Compound  Symmetry  Case  expt.  Functional  Remark  E_surf [J/m2]
cubic PbCdPt (110)  F-43m, cubic  9.2 Å slab  -  MACE-MPA-0 (machine-learned potential)  -  0.5
scheelite NbLaO4 (001)  -  5.9 Å slab  -  PBE  -  0.6
InAs (110)  -  17.2 Å slab  surface energy 0.43 J/m² (single crystal, (110) face, indentation)  LAK  doubtful: it includes the strain energy of another functional's geometry  0.6
ZrO2  Pca21  (010) surface, 10.1 Å film  ZrO2 (monoclinic, P21/c): mean surface energy 3.4 J/m² (surface enthalpy, anhydrous surface, averaged over facets, calorimetry on nanoparticles)  LDA  doubtful: it includes the strain energy of another functional's geometry  2.1
InGa4As5  R3m  (11-20) surface, 4.1 Å film  -  PBEsol  -  0.5
W2Ta  P-3m1  (10-10) surface, 7.9 Å film  -  PBEsol  doubtful: it includes the strain energy of another functional's geometry  3.7
rock-salt BaS (110)  Fm-3m, cubic  13.7 Å slab  -  PBE  -  0.6
monoclinic PdCoSi2 (001)  P21, monoclinic  13.8 Å slab  -  PBEsol  -  1.5
tetragonal Ag2Sc (001)  I4/mmm, tetragonal  4.5 Å slab  -  LDA  doubtful: it includes the strain energy of another functional's geometry  1.6
monoclinic NbTaO5 (010)  Cm, monoclinic  5.8 Å slab  -  PBE  doubtful: it includes the strain energy of another functional's geometry  0.6
δ′-NbN (10-10)  P63/mmc, hexagonal  5.2 Å slab  -  SevenNet-0 (machine-learned potential)  -  1.4
orthorhombic ZnHgMg2O4 (010)  Amm2, orthorhombic  4.0 Å slab  -  PBE  doubtful: the cells may differ in a second way, such as a distortion that only some of them made, so their differences needn't come from the stated change  2.7
rhombohedral KNaCl2 (11-20)  R-3m, rhombohedral  6.4 Å slab  -  PBE  -  0.3
tetragonal ScYN2 (110)  P4/mmm, tetragonal  4.7 Å slab  -  PBEsol  -  1.0
Ga  Cmce  (001) surface, 13.4 Å film  Ga (Cmce): mean surface energy 0.767 J/m² (283 to 293 K)  PBE  doubtful: it includes the strain energy of another functional's geometry  0.6
trigonal YLaO3 (11-20)  P-3m1, trigonal  3.8 Å slab  -  MACE-MPA-0 (machine-learned potential)  -  0.9
monoclinic Al5Ni2 (100)  C2/m, monoclinic  8.9 Å slab  -  r2SCAN+rVV10  doubtful: it includes the strain energy of another functional's geometry  1.4
wurtzite CdTe (10-10)  -  7.9 Å slab  -  PET-OMat-S+D3(BJ) (machine-learned potential)  -  0.3
hexagonal NiTe (10-10)  -  3.4 Å slab  -  PBEsol  -  0.6
orthorhombic SnAgAu2 (010)  Cmcm, orthorhombic  10.2 Å slab  -  r2SCAN  doubtful: it includes the strain energy of another functional's geometry  0.4
B2 AlNi (110)  Pm-3m, cubic  10.1 Å slab  -  PBEsol  -  1.8
trigonal AlNbN2 (11-20)  P-3m1, trigonal  4.3 Å slab  -  r2SCAN  doubtful: it includes the strain energy of another functional's geometry  2.6
rock-salt ZrC (001)  Fm-3m, cubic  9.3 Å slab  ZrC (Fm-3m): mean surface energy 0.9 J/m²  PBEsol  -  1.8
hexagonal AlSc2 (11-20)  P63/mmc, hexagonal  4.9 Å slab  -  LDA (VWN)  doubtful: it includes the strain energy of another functional's geometry  1.4
tetragonal Ni2YGe2 (100)  I4/mmm, tetragonal  4.1 Å slab  -  PBE  -  1.3
rhombohedral CuNi2Co2 (10-11)  R-3m, rhombohedral  6.4 Å slab  -  EAM (force field)  -  2.1
CuPt-ordered GaInSb2 (11-20)  -  6.7 Å slab  -  MACE-MPA-0+D3(BJ) (machine-learned potential)  -  0.6
GaAs (110)  -  10.1 Å slab  surface energy 0.86 J/m² (zinc-blende, (110) face)  LDA (VWN)  doubtful: it includes the strain energy of another functional's geometry  0.8
hexagonal WN (10-10)  P63mc, hexagonal  7.5 Å slab  -  PW91  doubtful: it includes the strain energy of another functional's geometry  1.3
orthorhombic TiZrSi2 (100)  Pmn21, orthorhombic  7.5 Å slab  -  LDA  doubtful: it includes the strain energy of another functional's geometry  2.2
pyrite-type ZnS2 (001)  -  6.0 Å slab  -  PBE  -  0.1
rhombohedral Cu3Ni (11-20)  R-3m, rhombohedral  7.5 Å slab  -  MEAM (force field)  -  1.5